hydroxylated α-cristobalite SiO2(101) (single silanols, 4.9 OH/nm²), band of the O-H stretch of weakly hydrogen-bonded OH bonded to Si (the higher in wavenumber of 2 such; 3 modes per cell) at the reacting site before the step O-H* + HfBr4 → O-HfBr3* + HBr, cell area 1.6 nm²
functional: rev-vdW-DF2
remark: such values missed their lab check in r2SCAN+rVV10
intensity-weighted centroid of the harmonic frequencies: 3622 cm^-1